Calculated properties

formula & system & functional & remark & result \\
\hline
InGaZnO4 in a low-density amorphous state at 5.53 g/cm³ & In atom (with a share of the trapped electrons; neighbours O at 2.08, 2.09 and 2.18 Å; nearest metal Ga at 2.60 Å; 2.91 Å from the defect) at interstitial H (charge -1; as a hydroxyl; nearest metals Zn at 2.3 Å, In at 2.6 Å, Zn at 2.9 Å, In at 2.9 Å and Ga at 2.9 Å) & LAK on r2SCAN geometries & such values missed their lab check, which had only other elements; a learned potential made the glass; metals trap two of the electrons, and in HSE06 such forms are almost never as stable as charge +1 & C_Q(¹¹⁵In) -422 MHz; asymmetry parameter η of the electric field gradient tensor 0.34 \\
α-quartz SiO2(0001) with a surface concentration of geminal silanols of 9.7 × 10¹⁴ cm⁻² & ordered monolayer of the aminosilane C6H17NSi (O-H* + R-SiMe2(NMe2) → O-SiMe2R* + HNMe2, R = ethyl), Γ = 3.25 molecules nm⁻², 2/cell & optB88-vdW on rev-vdW-DF2 geometries & not checked against measurements & per-molecule reaction energy ΔEr (from the uncoated surface and gaseous reactant, ΔEr < 0 favorable) -0.57 eV \\